{"formula": "Σ5 (310)[001] symmetric tilt grain boundary in bcc Mo", "case": "uniaxial tension normal to the boundary at 0 K, in-plane lattice fixed, 52-site bicrystal, narrowest width 5.2 Å, boundary spacing 13 Å, 520 eV plane-wave cutoff, strain relative to the clean bicrystal's length", "xc": "r2SCAN meta-GGA", "distance between the Mo-Mo neighbours that the load stretches most (at the highest stress) [Å]": 2.85, "radius of the largest void, to the nearest nucleus (at the highest stress) [Å]": 2.2, "largest lateral slip between neighbouring atoms (at the highest stress) [Å]": 0.1}